Calculated properties

When MnPdTe in R3m, rhombohedral is calculated with PBEsol+SOC, the magnetic moment is 0.0 μB/atom.